DFT-LDA predicts that polar orthorhombic (Pca21) ZrO2 with Sc on 3.12% of the cation sites and H on 1.56% of the anion sites (at zero stress, single quasirandom Zr31ScO63H supercell without domain walls, tensor axes: 1 long axis, 3 along P (P = 0 in fluorite)) (remark: not checked against measurements) has a piezoelectric strain coefficient d33 of -3.3 pm/V, a piezoelectric strain coefficient d31 of -0.6 pm/V, a piezoelectric strain coefficient d32 of -2.9 pm/V, a piezoelectric strain coefficient d15 of -2.0 pm/V, a piezoelectric strain coefficient d24 of 8.7 pm/V and an effective piezoelectric coefficient d33,f of a clamped film along c of -4.53 pm/V.

GGA-PBEsol predicts that polar orthorhombic (Pca21) ZrO2 with Y on 12.5% of the cation sites, Si on 6.25% of the cation sites and compensating vacancies on 3.12% of the O sites (stress-free, one quasi-random Zr26Y4Si2O62 cell, single domain, axis 1 the long one and 3 along the polarization as counted from fluorite) (remark: not checked against measurements) has a piezoelectric strain coefficient d33 of -2.5 pm/V, a piezoelectric strain coefficient d31 of 5.2 pm/V, a piezoelectric strain coefficient d32 of -3.2 pm/V, a piezoelectric strain coefficient d15 of 3.3 pm/V, a piezoelectric strain coefficient d24 of 18.7 pm/V and an effective piezoelectric coefficient d33,f of a clamped film along c of -1.95 pm/V.

HSE06 hybrid DFT predicts that polar orthorhombic (Pca21) HfO2 with Y on 6.25% of the cation sites and W on 3.12% of the cation sites (stress-free, one quasi-random Hf29Y2WO64 cell, single domain, axis 1 the long one and 3 along the polarization as counted from fluorite) (remark: not checked against measurements) has a piezoelectric strain coefficient d33 of -1.7 pm/V, a piezoelectric strain coefficient d31 of -5.2 pm/V, a piezoelectric strain coefficient d32 of -1.6 pm/V, a piezoelectric strain coefficient d15 of -3.9 pm/V, a piezoelectric strain coefficient d24 of 5.6 pm/V and an effective piezoelectric coefficient d33,f of a clamped film along c of -3.44 pm/V.

HSE06 hybrid DFT gives Ho-doped polar orthorhombic HfO2 (Pca2₁) with Ho on 18.8% of cation sites and charge-compensating vacancies on 4.69% of O sites (at zero stress, single quasirandom Hf26Ho6O61 supercell without domain walls, tensor axes: 1 long axis, 3 along P (P = 0 in fluorite)) (remark: not checked against measurements; the polar phase is strongly distorted) a piezoelectric strain coefficient d33 of -0.4 pm/V, a piezoelectric strain coefficient d31 of 0.9 pm/V, a piezoelectric strain coefficient d32 of -0.5 pm/V, a piezoelectric strain coefficient d15 of 4.0 pm/V, a piezoelectric strain coefficient d24 of 8.1 pm/V and an effective piezoelectric coefficient d33,f of a clamped film along c of -0.25 pm/V.

r2SCAN meta-GGA predicts that polar orthorhombic (Pca21) HfO2 with Ca on 3.12% of the cation sites, compensating vacancies on 1.56% of the O sites and uncompensated vacancies on 3.12% of the O sites (stress-free, one quasi-random Hf31CaO61 cell, single domain, axis 1 the long one and 3 along the polarization as counted from fluorite) (remark: not checked against measurements) has a piezoelectric strain coefficient d33 of -2.1 pm/V, a piezoelectric strain coefficient d31 of -2.8 pm/V, a piezoelectric strain coefficient d32 of -1.7 pm/V, a piezoelectric strain coefficient d15 of -3.1 pm/V, a piezoelectric strain coefficient d24 of 6.2 pm/V and an effective piezoelectric coefficient d33,f of a clamped film along c of -3.51 pm/V.

GGA-PBEsol gives polar orthorhombic (Pca21) HfO2 with La on 6.25% of the cation sites and compensating vacancies on 1.56% of the O sites, with the dopants filling adjacent cation planes in turn, normal to the polar phase's b axis (0 GPa, relaxed Hf30La2O63 supercell, single domain, 1-axis on the long axis, 3-axis on the polarization vector as defined from cubic fluorite) (remark: not checked against measurements) a piezoelectric strain coefficient d33 of -2.8 pm/V, a piezoelectric strain coefficient d31 of -3.8 pm/V, a piezoelectric strain coefficient d32 of -1.7 pm/V, a piezoelectric strain coefficient d15 of -4.6 pm/V, a piezoelectric strain coefficient d24 of 7.1 pm/V and an effective piezoelectric coefficient d33,f of a clamped film along c of -4.49 pm/V.

HSE06 hybrid DFT gives polar orthorhombic (Pca21) ZrO2 with Al on 6.25% of the cation sites and Cl on 3.12% of the anion sites (at zero stress, single quasirandom Zr30Al2O62Cl2 supercell without domain walls, tensor axes: 1 long axis, 3 along P (P = 0 in fluorite)) (remark: not checked against measurements; uncertain, as one strain is very soft) a piezoelectric strain coefficient d33 of -2.7 pm/V, a piezoelectric strain coefficient d31 of -12.3 pm/V, a piezoelectric strain coefficient d32 of -2.5 pm/V, a piezoelectric strain coefficient d15 of -13.3 pm/V and a piezoelectric strain coefficient d24 of 4.0 pm/V.

DFT-LDA predicts that polar orthorhombic (Pca21) HfO2 with Tb on 6.25% of the cation sites and compensating vacancies on 1.56% of the O sites (stress-free, one quasi-random Hf30Tb2O63 cell, single domain, axis 1 the long one and 3 along the polarization as counted from fluorite) (remark: not checked against measurements) has a piezoelectric strain coefficient d33 of -2.7 pm/V, a piezoelectric strain coefficient d31 of -0.8 pm/V, a piezoelectric strain coefficient d32 of -2.1 pm/V, a piezoelectric strain coefficient d15 of -1.3 pm/V, a piezoelectric strain coefficient d24 of 7.6 pm/V and an effective piezoelectric coefficient d33,f of a clamped film along c of -3.77 pm/V.

DFT-LDA predicts that polar orthorhombic (Pca21) ZrO2 with Y on 6.25% of the cation sites and Cl on 3.12% of the anion sites (at zero stress, single quasirandom Zr30Y2O62Cl2 supercell without domain walls, tensor axes: 1 long axis, 3 along P (P = 0 in fluorite)) (remark: not checked against measurements) has a piezoelectric strain coefficient d33 of -4.9 pm/V, a piezoelectric strain coefficient d31 of -0.3 pm/V, a piezoelectric strain coefficient d32 of -3.5 pm/V, a piezoelectric strain coefficient d15 of -2.0 pm/V, a piezoelectric strain coefficient d24 of 8.8 pm/V and an effective piezoelectric coefficient d33,f of a clamped film along c of -6.22 pm/V.